Computed values

crystal, space group, method, reflectance (λ = 450 nm) [%], reflectance (λ = 550 nm) [%], reflectance (λ = 633 nm) [%], reflectance (λ = 650 nm) [%]
Sc3Pt2Ga4, C2/m, r2SCAN meta-GGA, 47, 51, 53, 54